Simulation summary

Formula	Symmetry	System	Theory	Remark	Result
Ti4CN	I-4m2, No. 119	+2% uniaxial strain along [100]	PBE	-	density of states within about 0.2 eV of the Fermi energy 0.550 states/eV per atom
Co3Ni2Si10	Immm, No. 71	+1.2% uniaxial strain along [100]	PET-OMat-S (machine-learned potential)	-	total energy per atom referenced to zero strain 0.901 meV per atom; applied uniaxial stress (σ > 0 for tension) 1.877 GPa
CuAlCr4S8	F-43m, No. 216	+2% uniaxial strain along [111]	PBE	-	net magnetic moment μ 0.86 μ_B/atom
tetragonal PbTiO3	P4mm	+1.5% uniaxial strain along [110], other dimensions held	PBE	-	total energy per atom referenced to zero strain 1.798 meV per atom; applied uniaxial stress (σ > 0 for tension) 3.087 GPa
Sn2ZnSeTe2	P3m1, No. 156	-	PET-OMat-S (machine-learned potential)	without LO-TO splitting	highest Γ-point phonon frequency 155 cm⁻¹
cubic Cs3Sb	-	+2.4% biaxial strain in the (110) plane	PBE+D3(BJ)	-	total energy per atom referenced to zero strain 4.152 meV per atom; mean in-plane stress (negative in compression) 0.532 GPa
RuSn2	P42/mnm	-	r2SCAN	without LO-TO splitting	highest Γ-point phonon frequency 256 cm⁻¹
NbWO4	I-4m2, No. 119	-	PBEsol	-	atomic volume 11.1 A^3/atom
Co5Ag6Cu	P3m1, No. 156	-3.6% biaxial strain in the (10-10) plane	MACE-MPA-0 (machine-learned potential)	-	total energy per atom referenced to zero strain 23.67 meV per atom; mean in-plane stress (negative in compression) -7.466 GPa
RbNa5S6	Amm2, No. 38	+3% biaxial strain in the (010) plane	LDA	-	length of lattice vector a 5.374 Å; b-axis length 12.99 Å; c 8.049 Å; crystallographic density Dx 2.322 g cm⁻³; nearest-neighbor distance averaged over all atoms 2.498 Å; smallest first-neighbour distance of sulfur 2.119 Å
CoRhNiAl3	P4mm, No. 99	on the lattice of IrRhNiAl3	PBE	-	density of states within about 0.2 eV of the Fermi energy 0.415 states/eV per atom; spin polarisation of the electronic states near the Fermi level 15.28 %; maximum atom-resolved spin moment 0.549 μ_B
HfZr2SnO8	Amm2, No. 38	-	HSE06@PBE	-	calculated energy band gap 4.57 eV
Ba4Bi3	I-43d	-	SevenNet-0 (machine-learned potential)	-	ΔHf -1.02 eV atom⁻¹
Nb3CN2	C2/m, No. 12	-2.25% biaxial strain in the (001) plane, other dimensions held	PBEsol	-	nearest-neighbor distance averaged over all atoms 2.147 Å; smallest first-neighbour distance of carbon 2.141 Å; maximum first-shell C–neighbour separation r_max 2.174 Å
Y2Ni2BiSb	R3m, No. 160	-3% biaxial strain in the (0001) plane	PET-OMat-S (machine-learned potential)	-	total energy per atom referenced to zero strain 21.43 meV per atom; mean in-plane stress (negative in compression) -5.231 GPa
RuCo2Si6	Immm, No. 71	-	PBEsol	-	maximum first-shell Ru–neighbour separation r_max 2.434 Å